Computed values

alpha-Al2O3 (R-3c), Ca on Al's site next to a vacancy of Al, charge -2, atom: O with 1 O at 1.49 Å, 2 Al at 1.87 to 1.93 Å and 1 Ca at 2.16 Å, 1.8 Å from the defect / r2SCAN / QTAIM atomic charge of O in the ground state: -0.87 e / defect-induced change in the Bader charge on oxygen: 0.80 e
interstitial Pt in amorphous Si3N4, q = 0, ensemble mean over amorphous models, lowest-energy site in each / r2SCAN (remark: this method missed its lab check; a learned potential made the glass; the guest binds to a flaw of the glass in some cells) / nearest-neighbor distance of Pt: 2.04 angstrom
transition state in the aqueous oxidation of the Ge-Ge bond of GeH2(GeH3)-GeH3 (a cluster model of germanium) by H2O2, 4 further explicit waters, etchant at 1 mol/L, one-step oxidation; at this point: 2 Ge-O bonds form, Ge-Ge breaks and O-O breaks / B3LYP-D4/C-PCM / Ge-Ge bond distance (bond to the leaving group): 2.545 angstrom / imaginary-mode frequency νi (magnitude): 512 1/cm / length of the partially formed Ge-O bond: 2.372 angstrom / bond angle between the attacking and departing groups: 57 °
wurtzite InN (P63mc), V on In's site, charge +2, no free-carrier scattering, averaged over directions / PBEsol (partly with r²SCAN force constants) + T-matrix and Boltzmann transport (remark: the same calculation in r2SCAN missed its lab check on dopants that give free carriers; the defect's scattering is probably a little low; the change in the bonds probably reaches beyond the atoms calculated; from a small supercell, whose images affect the defect strongly; the host's gap nearly or wholly closes in this functional) / defect concentration at which κ_latt(300 K) is 10% below its defect-free value: 5e+18 cm⁻³ / defect concentration at which κ_latt(300 K) is 50% below its defect-free value: 9.8e+19 cm⁻³
initially clean Mo(100) after adsorption of 10.1 H atoms per nm², surface unit cell of 0.79 nm² / r²SCAN+rVV10 (remark: r2SCAN+rVV10's magnetism here may be an artefact; this method missed its lab check on level shifts) / work function Φ: 4.82 eV / work-function difference, modified minus unmodified surface: 0.67 eV
HfZrO4 (Pc), F on O's site next to Y on Zr's site, polar orthorhombic phase, Hf and Zr in alternate (001) planes, charge +1, spin 1/2, on the O site with 1 Hf and 2 Zr at a mean 2.11 Å, about C1 symmetry, nucleus: O with 2 Hf at 2.09 to 2.13 Å and 1 Zr at 2.19 Å, 2.7 Å from the atom with the most spin / r²SCAN on HSE06 geometries (remark: a lower, rearranged state exists; in a test radical the isotropic part was over 25% off the all-electron value) / ¹⁷O isotropic hyperfine coupling constant: -10.5 MHz / axial component of the ¹⁷O hyperfine tensor, (A∥ − A_iso)/2: -10.3 MHz
TiSi2 (Fddd), free-standing 0.62 nm thick (010) film, with a the shortest axis and c the longest, 9 atomic layers, both faces Si-terminated and cut 0.72 Å above the next Ti layer, with 4.9 F atoms/nm² adsorbed in an ordered layer on the top face / PBEsol on rescaled r²SCAN geometries (remark: this method missed its lab check on elements' work functions) / (Φ_top + Φ_bottom)/2: 5.21 eV
bare Ta(110), Si atom (in SiH3; bonded to 3 H, and to 3 Ta of the surface) of the adsorbed product of the step SiH4 → SiH3* + H*, coverage 0.81 per nm² / RPBE ΔSCF on r²SCAN+rVV10 geometries (remark: its lab check passed, but had no case like this; the product may have lower forms) / Si 2p3/2 binding energy (referenced to the Fermi level, calibrated to one measured line): 99.50 eV
SF6 adsorbed on a free monolayer of h-BN, coverage 0.74 per nm², intact / ωB97M-V//r²SCAN+rVV10 (remark: not checked against measurements) / energy of adsorption, negative when adsorption is favorable: -0.25 eV
amorphous Si3N4 slab terminated by NH2 (4.3 nm⁻²) and NH (4.3 nm⁻²), N atom (in a molecule with no bond to the surface; bonded to 2 C and Si; accepting an H bond from N) of intact adsorbed SiMe3(NMe2), adsorbed at an areal density of 0.86/nm² / PBEsol ΔSCF on r²SCAN+rVV10 geometries (remark: not checked against measurements; one small patch, and a learned potential made the glass; the surface is metastable, as it has a lower form) / ΔBE(N 1s) vs. N bonded to 2 C and 1 Si in Me3SiNMe2(g): -0.59 eV
anatase (titania), complex of Y substituting for Ti and Y substituting for Ti (Y(Ti)–Y(Ti)), charge -1, spin 1/2, about C1 symmetry, nucleus: O with 3 Ti at 1.91 to 1.99 Å, 2.6 Å from the atom with the most spin / r²SCAN on HSE06 geometries (remark: the sign means little, as η is near 1) / e²qQ/h for ¹⁷O: 1.07 MHz
amorphous AlF3, reaction Al(NH3)* + NH3(g) → Al(NH3)2* at a top Al atom (originally bonded to 5 F), 1.39 nm² cell / r²SCAN+rVV10 (remark: not checked against measurements; a state may be metastable; one site of one small amorphous model) / reaction energy ΔE for taking up the ligand: -1.14 eV